Calculated properties

With rev-vdW-DF2//r2SCAN+rVV10, we obtain for the reaction Ru(C6H6)(chd·H)* + H2 → Ru(chd·H)(H2)* + C6H6 (with the co-reactant's H-H bond parted) on amorphous Si3N4 with 4.3 NH2 and 4.3 NH per nm², carrying the product of N-H* + Ru(C6H6)(chd) → N-Ru(C6H6)(chd·H)* (A = 1.16 nm² per cell) (remark: not checked against measurements; a lower path may exist; its edge-sharing tetrahedra may be unusually reactive; one patch of a glass that a learned potential made; the precursor's own reaction is doubtful; the slab has a lower form) an activation barrier from the adsorbed state of 0.49 eV and an apparent activation energy relative to the separated reactants of 0.35 eV.

Calculations on the reaction O-H* + O-SiH2(NEt2)* → (O)2SiH2* + HNEt2 (later ligand exchange; following O-H* + SiH2(NEt2)2 → O-SiH2(NEt2)* + HNEt2; the grafted Si is bonded to one O of the surface) on amorphous SiO$_{2}$ with an areal OH density of 4.1 groups/nm² (A = 1.45 nm² per surface cell) with ωB97M-V//r2SCAN+rVV10 (remark: r2SCAN+rVV10 missed its lab check on barriers; may be largely strain; one patch of a glass that a learned potential made) yield an activation barrier of 0.54 eV, an energy barrier of the reverse surface reaction, from adsorbed products of 0.92 eV and an overall energy barrier including desorption (largest rise from any state to a later one) of 0.62 eV.

With r2SCAN+rVV10, we obtain for the etch step *MoCl3 + *Cl → MoCl4(g) (the Mo is an adatom, and takes Cl from the terrace) on Mo(110) with its terrace covered by 5.4 Cl per nm² (surface area of 1.12 nm² per cell) (remark: not checked against measurements; a structure isn't fully relaxed) an activation barrier of 0.23 eV and a transition-state energy relative to the adsorbed products of 0.54 eV.

With ωB97M-V//r2SCAN+rVV10, we obtain for the etch step *HfF + HF(g) → *HfF-F + H (on 1 O) (HF splitting its H-F bond; once the site has reacted with 1 HF) on bare amorphous HfO2 (1.19 nm² cell) (remark: not checked against measurements; one patch of a glass that a learned potential made) an activation energy from the adsorbed state of 0.43 eV, an E$_{TS}$ relative to the separated reactants of -0.14 eV and a backward reaction barrier of 0.39 eV.

With HSE06-D3(BJ)//r2SCAN+rVV10, we obtain for the etch step (*Si)3Si(CH3) + HF(g) + H2O(g) → (*Si)2SiF(CH3) + *SiH + H2O(g) (HF breaking the Si-Si back bond, with H2O as the proton's relay) on CH$_{3}$-terminated Si(111) (one CH$_{3}$ per top-layer Si) (simulation cell of 1.15 nm²) (remark: r2SCAN+rVV10 missed its lab check on barriers) an activation energy from the adsorbed state of 3.37 eV, an E$_{TS}$ (relative to separated reactants) of 2.74 eV and a backward activation energy E$_{a}$,b (adsorbed products as reference) of 2.62 eV.

Calculations on the reaction H* + H* → H2(g) (recombinative desorption) at the two atoms of one dimer (Si-H and Si-H) on hydrogen-terminated Si(001)-2×1 surface with one germanium atom just beneath the reaction site (A = 2.36 nm² per surface cell) with rev-vdW-DF2//r2SCAN+rVV10 (remark: r2SCAN+rVV10 missed its lab check on barriers) yield an activation barrier of 2.51 eV and an energy barrier of the reverse surface reaction, from adsorbed products of 0.62 eV.

Calculations on the reaction O-HfCl3* + H2O → O-HfCl2(OH)* + HCl (co-reactant's ligand exchange; following O-H* + HfCl4 → O-HfCl3* + HCl; the grafted Hf is bonded to one O and two OH of the surface) on hydroxyl-terminated α-Al$_{2}$O$_{3}$(0001), 15.3 bridging OH per nm² (A = 1.37 nm² per surface cell) with ωB97M-V//r2SCAN+rVV10 (remark: r2SCAN+rVV10 missed its lab check on barriers) yield an activation energy from the adsorbed state of 0.71 eV, a TS energy vs. separated reactants of -0.02 eV, an energy barrier of the reverse surface reaction, from adsorbed products of 0.07 eV and an overall energy barrier including desorption (largest rise from any state to a later one) of 1.11 eV.

Calculations on the reaction O-H* + SnMe4 → O-SnMe3* + CH4 (first ligand exchange) on hydroxylated (0001) surface of wurtzite-type ZnO, bearing 5.6 bridging OH groups per square nanometre (A = 1.08 nm² per surface cell) with HSE06-D3(BJ)//r2SCAN+rVV10 (remark: r2SCAN+rVV10 missed its lab check on barriers; the polar slab has an unscreened field) yield an activation energy from the adsorbed state of 0.69 eV, a TS energy vs. separated reactants of 0.01 eV, an energy barrier of the reverse surface reaction, from adsorbed products of 1.21 eV and an overall energy barrier including desorption (largest rise from any state to a later one) of 0.73 eV.

Calculations on the etch step *ZrF4 + HF(g) → *ZrF4-F + H (on 1 O) (HF splitting its H-F bond) on fluorinated monoclinic ZrO2(-111), with 18.0 F per nm² (at a site with one Zr that starts bonded to O at 1.97, O at 1.99, O at 2.24, F at 2.02, F at 2.07, F at 2.16 and F at 2.36 Å, 1.33 nm² cell) with rev-vdW-DF2//r2SCAN+rVV10 (remark: not checked against measurements; the surface is metastable, as it has a lower form) yield an activation energy from the adsorbed state of 1.17 eV and an E$_{TS}$ (relative to separated reactants) of 0.55 eV.

Calculations on the reaction N-H* + HfCp(NMe2)3 → N-Hf(C5H5)(NMe2)2* + HNMe2 (HfCp(NMe2)3 = (cyclopentadienyl)tris(dimethylamido)hafnium) on amorphous Si2N2O with 1.7 NH2, 3.4 OH and 3.4 NH per nm² (1.18 nm² cell) with HSE06-D3(BJ)//r2SCAN+rVV10 (remark: r2SCAN+rVV10 missed its lab check on barriers; a lower path may exist; its edge-sharing tetrahedra may be unusually reactive; one patch of a glass that a learned potential made; the slab has a lower form) yield an activation barrier from the adsorbed state of 0.65 eV and an apparent activation energy relative to the separated reactants of -0.41 eV.

With HSE06-D3(BJ)//r2SCAN+rVV10, we obtain for the etch step SF4(g) → F (on 1 Mg) + SF3 (on 2 Mg and 1 O) (SF4 breaking its S-F bond) on adsorbate-free MgO(100) (simulation cell of 1.41 nm²) (remark: not checked against measurements; a barrierless path may exist; the path starts from an adduct; the saddle covers only a later part of the step) an activation energy from the adsorbed state of 0.57 eV and an E$_{TS}$ (relative to separated reactants) of -0.76 eV.

Calculations on the etch step (*Ge)3GeF + HF(g) → (*Ge)2GeF2 + *GeH (HF breaking the Ge-Ge back bond) on F-Ge(111) surface with each top Ge atom singly terminated (simulation cell of 1.25 nm²) with HSE06-D3(BJ)//r2SCAN+rVV10 with a ωB97M-V cluster correction (remark: r2SCAN+rVV10 missed its lab check on barriers) yield an activation energy from the adsorbed state of 2.11 eV, a ΔE‡_rev of 1.22 eV and an overall activation energy (maximum energy increase from any state to any subsequent state) of 2.11 eV.

Calculations on the reaction MoCp2H2 → MoH(C5H5)2* + H* (MoCp2H2 = bis(cyclopentadienyl)dihydridomolybdenum) on bare (0001) face of ruthenium (A = 1.01 nm² per cell) with optB88-vdW//r2SCAN+rVV10 (remark: r2SCAN+rVV10 missed its lab check on barriers; a higher saddle may lie on the way; a lower path may exist; a structure isn't fully relaxed; crowded by its periodic images; the adsorbed molecule has a nearly broken bond) yield an activation barrier from the adsorbed state of 1.64 eV.

With rev-vdW-DF2//r2SCAN+rVV10, we obtain for the reaction Ta(NMe2)5 → Ta(NMe2)4* + NMe2* (Ta(NMe2)5 = pentakis(dimethylamido)tantalum) on clean (100) surface of TiN (A = 1.16 nm² per cell) (remark: r2SCAN+rVV10 missed its lab check on barriers; crowded by its periodic images) an activation barrier from the adsorbed state of 1.17 eV and an apparent activation energy relative to the separated reactants of -0.29 eV.

With r2SCAN+rVV10, we obtain for the etch step *AlCl2 + *Cl → AlCl3(g) (the Al is an adatom, and takes Cl from the terrace) on RuAl(110) with a terrace Cl coverage of 4.0 nm⁻² (surface area of 1.00 nm² per cell) (remark: not checked against measurements; its electronic state is in doubt; r2SCAN+rVV10's magnetism here may be an artefact) an activation barrier of 0.28 eV and an overall barrier including desorption (largest rise from any state to a later one) of 2.51 eV.

With r2SCAN+rVV10, we obtain for the etch step COF2(g) → COF (on 1 O and 1 Ti) + F (on 1 Ti) (COF2 breaking its C-F bond) on clean TiO$_{2}$-terminated (001) surface of tetragonal SrTiO$_{3}$ (surface area of 1.21 nm² per cell) (remark: not checked against measurements; no saddle was found) an activation barrier relative to the initial state of 0.00 eV.

With RPBE//r2SCAN+rVV10, we obtain for the ligand transfer F* + SiCl2(CH3)2 → Cl* + SiFCl(CH3)2, which hands Cl to a top Sc atom (originally bonded to 5 F) on ScF$_{3}$(100) surface at its five-coordinated site (surface area of 1.62 nm² per cell) (remark: r2SCAN+rVV10 missed its lab check on barriers) an activation energy from the adsorbed state of 1.09 eV, an E$_{TS}$ relative to the separated reactants of 1.14 eV, a transition-state energy relative to the adsorbed products of 1.20 eV and an overall barrier including desorption (largest rise from any state to a later one) of 1.14 eV.

With RPBE//r2SCAN+rVV10, we obtain for the reaction Ti(NMe2)4 → Ti(NMe2)3* + NMe2* (dissociative adsorption) on Cu(111) surface, no adsorbates or surface termination groups (A = 0.88 nm² per surface cell) (remark: r2SCAN+rVV10 missed its lab check on barriers; crowded by its periodic images) an activation energy from the adsorbed state of 0.80 eV, a TS energy vs. separated reactants of 2.59 eV, a backward reaction barrier of 0.25 eV and an overall activation energy, largest rise from any state to a later one of 2.59 eV.

With optB88-vdW//r2SCAN+rVV10, we obtain for the reaction MoCl5 → MoCl4* + Cl* at a full inhibitor layer of methanesulfonic acid (bound by MeSO3H → CH3SO3* + ½ H2; 6.1 per nm²) on bare (110) face of tungsten (A = 1.48 nm² per cell) (remark: not checked against measurements; from a constrained structure, not a true saddle; the adsorbed precursor is ionized, so this holds only at about one per cell) an activation barrier from the adsorbed state of 4.64 eV.